InGa2Al3P6 in P3m1, neutral Ga vacancy (site 2 of 2), 48-atom cell by WC (remark: doubtful) → net spin moment of the cell 1.017 μB
Mg2V2O7 (magnesium vanadium oxide) in C2/m, No. 12, P on the O site (P_{O}) (4-fold site), substituted fraction x = 1/21 by HSE12s → calculated widest gap near the Fermi level 1.605 eV, calculated gap between filled and empty levels 1.605 eV, net spin moment of the cell 1 μB, largest spin moment on one atom 0.366 μB
Mg5ZnO6 in P-4m2, (110) surface, 4.0 Å film by HSE06 → calculated band gap 2.61 eV
ordered In0.125Al0.875As0.875Sb0.125 in Cm, No. 8 by HSE06 → calculated widest gap near the Fermi level 1.783 eV, calculated gap between filled and empty levels 1.783 eV
Sc4RuCo intermetallic in I422, No. 97, neutral Co monovacancy (VCo), 24 atoms/cell by r2SCAN → mean outward shift of the defect site's first shell of neighbours 0.063 Å, largest shift of a host atom 0.100 Å
MgZn3S2Te2 in Pm by TASK → mean electron mass 0.23 m_e
Ru3CuAl2 in P-3m1, (10-10) surface, 10.9 Å film by PBEsol → work function 4.70 eV
chalcopyrite CuGaS2 in I-42d, No. 122, Be on the Cu site (BeCu), substituted fraction x = 1/8 by r2SCAN → substitution energy 0.62 eV
Zn4Al3 intermetallic in P63/m, No. 176, (0001)-oriented surface, 4.6 Å thin film by PBEsol (remark: doubtful) → density of states within about 0.2 eV of the Fermi level 0.494 states/eV per atom
Sn7Si5 in Pm, neutral Si vacancy (site 4 of 5), 24-atom cell by TM → calculated gap between filled and empty levels 0.000 eV
Mo3GeSi5 in Imm2, (010) surface, 19.3 Å film by PBEsol → surface energy 3.01 J/m2
CuPbAsO4 in P-1 by r2SCAN → lattice constant a 4.866 Å, lattice constant b 5.845 Å, lattice constant c 7.996 Å
VMoPt4 in Pmmm by PBEsol → volume 14.5 Å³/atom
TaSiC2 in P-4m2, No. 115, neutral C monovacancy (VC) (next to 2 Si and 2 Ta), 32 atoms/cell by r2SCAN → mean outward shift of the defect site's first shell of neighbours -0.154 Å, largest shift of a host atom 0.242 Å
TlSe-type In0.5Ga0.5Se, (100)-oriented surface, 8.1 Å thin film by PBEsol → density of states within about 0.2 eV of the Fermi level 0.173 states/eV per atom
MgTi2Pd4Zn in R-3m, neutral Pd-on-Mg antisite, 32-atom cell, from the pure elements by PBEsol → defect formation energy 0.27 eV